r2SCAN+rVV10 run on β-Si3N4(0001) surface terminated with 6.0 NH2 and 6.0 NH per nm², band of the symmetric C-H stretch of CH3 bonded to N (2 modes per cell) at the reacting site after the step N-Hf(NH2)(NMe2)2* + NH3 → N-Hf(NH2)2(NMe2)* + HNMe2 (earlier: Hf(NMe2)4 binds at N-H and loses NMe2 as HNMe2, then NH3 replaces the grafted group's NMe2 with NH2, releasing HNMe2), lateral cell size 1.5 nm² (remark: such values missed their lab check in r2SCAN+rVV10; the product may have lower forms) finished: intensity-weighted mean harmonic frequency = 2912 1/cm, ν_anh (Morse estimate) = 2773 1/cm, ω_harm (D in place of H) = 2094 1/cm
PBEsol at r2SCAN's lattice run on wurtzite AlN (space group No. 186), Ti-H pair (Ti(Al)–H(i)), charge -1, Cs symmetry, local vibrational mode: the 3rd highest of 3 finished: ω_harm = 1184 1/cm
PBEsol run on amorphous InGaZnO4 with 6.9 OH per nm², band of the Si-O stretch of O bonded to Ga and Si (one mode per cell) at the reacting site after the step O-H* + Si(OEt)4 → O-Si(OEt)3* + EtOH, 1.2 nm² cell (remark: such values missed their lab check in r2SCAN+rVV10; one small patch, and a learned potential made the glass; the product may have lower forms) finished: harmonic vibrational wavenumber ν̃ = 1008 1/cm
rev-vdW-DF2 run on hydroxyl-terminated monoclinic HfO2(-111) with 2.3 terminal and 2.3 bridged OH per nm², band of the Hf-O stretch of OH bonded to Hf (one mode per cell) at the reacting site before the step O-H* + TaCl5 → O-TaCl4* + HCl, lateral cell size 1.3 nm² (remark: such values missed their lab check in r2SCAN+rVV10; less sure, as it couples to atoms that were held) finished: harmonic vibrational wavenumber ν̃ = 517 1/cm
r2SCAN run on wurtzite GaN (space group P63mc), B on Ga's site next to S on N's site, charge +1, Cs symmetry, local vibrational mode: the 2nd highest of 8 finished: ω_harm = 795 1/cm, harmonic wavenumber ν̃ after ¹¹B → ¹⁰B isotope substitution of the defect boron atom = 817 1/cm
PBEsol at r2SCAN's lattice run on cubic Y2O3 (space group Ia-3), N on O's site next to a vacancy of Y, charge +2, C1 symmetry, local vibrational mode: the 2nd highest of 3, an asymmetric O-N-O stretch (remark: its lab check passed, but had no case like this) finished: ω_harm = 1225 1/cm
r2SCAN+rVV10 run on amorphous SiO2 surface model (OH coverage = 4.1 nm⁻²), band of the antisymmetric Si-O stretch of OH bonded to Si (mixed with the bend of OH bonded to Si; one mode per cell) at the reacting site before the step O-H* + (O)2Hf(C5H5)(NMe2)* → (O)3Hf(C5H5)* + HNMe2 (earlier: HfCp(NMe2)3 binds at O-H and loses NMe2 as HNMe2, then the grafted group loses NMe2 as HNMe2 to another O-H), lateral cell size 1.5 nm² (remark: such values missed their lab check in r2SCAN+rVV10; one small patch, and a learned potential made the glass) finished: harmonic vibrational wavenumber ν̃ = 1039 1/cm
r2SCAN+rVV10 run on dimerized Ge(100)-(2×1) slab with one Ge–OH and one Ge–H bond per dimer (all Ge–OH on the same side of the row), band of the Hf-N stretch of N bonded to two C and Hf (mixed with the rock of CH3 bonded to C; the highest in wavenumber of 3 such; one mode per cell) at the reacting site after the step O-H* + Hf(NEtMe)4 → O-Hf(NEtMe)3* + HNEtMe, lateral cell size 1.3 nm² (remark: the product may have lower forms) finished: harmonic vibrational wavenumber ν̃ = 572 1/cm, ω_harm (D in place of H) = 498 1/cm
HSE06 at r2SCAN's lattice run on A-La2O3, N-Si pair (N(O)–Si(La)), charge +2, at a 4-fold site of O, C1 symmetry, local vibrational mode: the 3rd highest of 5 (remark: its lab check passed, but had no case like this) finished: ω_harm = 813 1/cm
PBEsol run on otherwise H-covered Si(110), band of the antisymmetric C-H stretch of CH3 bonded to Si (2 modes per cell) at the reacting site after the step SiH3CH3(g) → SiH3* + CH3* (at two bonded surface atoms (bare Si and bare Si)), 1.3 nm² cell (remark: the product may have lower forms) finished: intensity-weighted mean harmonic frequency = 3035 1/cm
HSE06 at r2SCAN's lattice run on zinc-blende InP, C-vacancy pair (C(P)–Vac(P)), charge +2, Cs symmetry, local vibrational mode: the 3rd highest of 3, mainly a stretch of In-C finished: harmonic mode frequency ω (64-site supercell, Brillouin zone sampled at one point) = 473 1/cm
PBEsol run on pristine Mo(110), band of the rock of CH3 bonded to Mo and Si (mixed with the rock of CH3 bonded to Si; the highest in wavenumber of 3 such; one mode per cell) at the reacting site before the step Cl* + SiMe3* → SiMe3Cl (earlier: SiMe3Cl dissociates at its bond to Cl), lateral cell size 1.1 nm² (remark: such values missed their lab check in r2SCAN+rVV10) finished: harmonic vibrational wavenumber ν̃ = 825 1/cm
r2SCAN run on zinc-blende ZnTe, H-H pair (H(i)–H(i)), charge 0, nearly D2d symmetry, local vibrational mode: the 2nd highest of 4, mainly a rattling of the whole H2 molecule, 2-fold degenerate finished: ω_harm = 570 1/cm, harmonic mode frequency ω (64-site supercell, Brillouin zone sampled at one point) = 575 1/cm, harmonic LVM frequency ω after D substitution of both H atoms in the defect = 405 1/cm
PBEsol run on fully OH-covered Si-face 4H-SiC(0001) surface (one OH on each surface Si), band of the bend of OH bonded to Si (the lower in wavenumber of 2 such; 10 modes per cell) at the reacting site before the step O-H* + HfCl4 → O-HfCl3* + HCl, lateral cell size 1.0 nm² (remark: an idealized termination) finished: intensity-weighted mean harmonic frequency = 994 1/cm
r2SCAN run on Hf1 O4 Zr1 (space group No. 7), Si-O pair (Si(Hf)–O(i)), polar orthorhombic phase, Hf and Zr in alternate (001) planes, charge +2, at a 4-fold site of O, C1 symmetry, local vibrational mode: the 4th highest of 5, mainly a stretch of O-Si (remark: its lab check passed, but had no case like this) finished: ω_harm = 874 1/cm, ω_harm (defect ²⁸Si → ³⁰Si) = 865 1/cm, harmonic LVM frequency with one ¹⁶O located 1.64 Å from the defect Si replaced by ¹⁸O = 852 1/cm
PBEsol run on Ru(0001), with a quarter layer of O in hcp hollows (2×2), band of the rock of CH3 bonded to Al (mixed with the rock of CH3 bonded to Al and Ru; Al-C stretch of CH3 bonded to Al; the higher in wavenumber of 2 such; one mode per cell) at the reacting site after the step AlMe3 → AlMe2* + Me*, 1.0 nm² cell (remark: such values missed their lab check in r2SCAN+rVV10; the product may have lower forms) finished: harmonic vibrational wavenumber ν̃ = 672 1/cm
PBEsol run on otherwise H-covered Si0.75Ge0.25(001)-2×1, band of the symmetric Si-H stretch of SiH3 bonded to Si (2 modes per cell) at the reacting site after the step Si2H6(g) → SiH3* + SiH3* (at the two atoms of one dimer (bare Si and bare Si)), 2.4 nm² cell (remark: the product may have lower forms) finished: intensity-weighted mean harmonic frequency = 2124 1/cm
rev-vdW-DF2 run on pristine Ta(110), band of the C-H stretch of CH bonded to two C and Ru (5 modes per cell) at the reacting site after the step RuCp2 → Ru(C5H5)* + C5H5*, lateral cell size 1.2 nm² (remark: such values missed their lab check in r2SCAN+rVV10; the product may have lower forms) finished: intensity-weighted mean harmonic frequency = 3149 1/cm
rev-vdW-DF2 run on hydroxylated α-Al2O3(0001) (15.3 bridging OH/nm²), band of the bend of OH bonded to two Al (mixed with the bend of OH bonded to two Al and Hf; the 2nd highest in wavenumber of 3 such; 5 modes per cell) at the reacting site before the step O-H* + (O)2HfCl2* → (O)3HfCl* + HCl (earlier: HfCl4 binds at O-H and loses Cl as HCl, then the grafted group loses Cl as HCl to another O-H), lateral cell size 1.4 nm² (remark: such values missed their lab check in r2SCAN+rVV10) finished: intensity-weighted mean harmonic frequency = 889 1/cm
rev-vdW-DF2 run on bare Al(111), band of the antisymmetric C-H stretch of CH3 bonded to N (the higher in wavenumber of 2 such; 10 modes per cell) at the reacting site after the step Hf(NMe2)4 → Hf(NMe2)3* + NMe2*, 1.1 nm² cell (remark: such values missed their lab check in r2SCAN+rVV10; the product may have lower forms) finished: intensity-weighted mean harmonic frequency = 2945 1/cm
PBEsol at r2SCAN's lattice run on cubic BAs (space group No. 216), As-C pair (As(B)–C(As)), charge -1, C3v symmetry, local vibrational mode: the 3rd highest of 4, in a phonon gap (remark: its lab check passed, but had no case like this; the cell may be too small; may depend on the cell's size and k-points) finished: ω_harm = 421 1/cm
r2SCAN run on zinc-blende GaAs, Be-Sn pair (Be(Ga)–Sn(Ga)), charge 0, Cs symmetry, local vibrational mode: the highest of 3 finished: ω_harm = 479 1/cm, harmonic mode frequency ω (64-site supercell, Brillouin zone sampled at one point) = 487 1/cm
r2SCAN run on wurtzite ZnO, N-Si pair (N(O)–Si(Zn)), charge +1, Cs symmetry, local vibrational mode: the 4th highest of 10 (remark: its lab check passed, but had no case like this) finished: ω_harm = 750 1/cm, ω_harm (defect ²⁸Si → ³⁰Si) = 747 1/cm, harmonic vibrational frequency with the defect's ¹⁴N replaced by ¹⁵N = 748 1/cm